First-principles data

Task: estimate the DFT (r2SCAN) result for rock-salt magnesium sulphide.
Answer: density 2.66 g/cm³, energy above competing phases -842 meV/atom and cohesive energy 4.01 eV/atom
In experiments on MgS (Fm-3m), the density is 2.68 g/cm³ (cubic, theoretical density) and the cohesive energy is 185 kcal/mol (six-coordinate structure).